Simulation summary

P21/c Hf0.25Zr0.75O2 with 3.12% of the cations replaced by Ce, stress-free, Zr24Hf7CeO64 SQS supercell, one configuration
functional: r2SCAN+rVV10
ECN(Ce): 6.7
mean bond distance of Ce to its bonded neighbours: 2.249 Å
ECN(Zr): 6.7
mean bond distance of Zr to its bonded neighbours: 2.143 Å
ECN(Hf): 6.7
mean bond distance of Hf to its bonded neighbours: 2.131 Å

antipolar Pbca-HfO2 with 37.5% of the host cations replaced by cerium, stress-free, Hf20Ce12O64 SQS supercell, one configuration
functional: r2SCAN+rVV10
ECN(Ce): 6.9
mean bond distance of Ce to its bonded neighbours: 2.286 Å
ECN(Hf): 6.8
mean bond distance of Hf to its bonded neighbours: 2.147 Å
ECN(O): 3.3
mean bond distance of O to its bonded neighbours: 2.186 Å